## [Cu(C2O4)(H2O)4](aq), octahedral, doublet, ligand bound by 2 carboxyl O; ligand, in any protonation state: oxalate
ωB97M-V/SMD//B3LYP-D4 with no outer waters results
IAO charge on Cu: 1.42 e
intrinsic atomic orbital charge on the oxalate ligand: -1.68 e
IAO group charge averaged over the water ligands: 0.06 e
highest IAO charge on any H atom: 0.439 e
Cu spin population: 0.76